formula  space group  case  functional  calculated energy gap [eV]
rhombohedral F6GaLi3  R3  -  DFT-HSE06  9.41
tetragonal CuInSiTe4  I-4  -  HSE06+D3  1.69
Li16Tl15CuZn16S32  P1  no spin  r2SCANh  2.73
rhombohedral Ca2Mn3O8  R-3m  -  DFT-r2SCAN  1.88